DFT results

HSE06 at r2SCAN's lattice run on hafnium zirconate (HfZrO₄) (Pc, no. 7), complex of carbon substituting for oxygen and an oxygen vacancy (C_O–V_O), polar orthorhombic phase, Hf and Zr in alternate (001) planes, charge +3, at a 3-fold site of O, C1 symmetry finished: length of the defect's C-O bond = 1.393 Å